Stillinger-Weber (force field) run on Mo4SeS3Te4, 2D form (remark: doubtful: the cell and its end members may not have kept one structure) finished: ΔE_mix vs. isostructural 2D MoSeTe and 2D MoSTe = 0.362 meV per atom